- Cu15TaNb4S20 in R3m: r²SCAN density 4.33 g/cm³, energy above competing phases 0 meV/atom, cohesive energy 4.48 eV/atom
- NaSbTe2 in P-3m1, no. 164: r2SCAN+rVV10 density 5.32 g/cm³, energy above competing phases 9 meV/atom, cohesive energy 2.74 eV/atom [experiment: NaSbTe2 (cubic, Fm-3m): density 5.24 g/cm³ (calculated from lattice parameters; quenched, metastable)]
- AgNdTe2 in P-42_1m, no. 113: r2SCAN+rVV10 density 6.72 g/cm³, energy above competing phases 52 meV/atom
- Ca2MgN2 in Cmc21: r²SCAN density 2.98 g/cm³, energy above competing phases 58 meV/atom, cohesive energy 4.00 eV/atom